Simulation summary

chromium tantalum fluoride (CrTaF6) in I4/mmm, (001) slab, F-terminated, with CrTaF4 beneath, from the bulk band edges
functional: HSE
electron affinity χ: 2.68 eV

InLaO3 in Ia-3, random solid solution
functional: r²SCAN
remark: The cell didn't keep the structure that is given, since its atoms moved up to 0.9 Å from their sites, so its values are those of a distorted form
atomic volume: 15.6 Å3/atom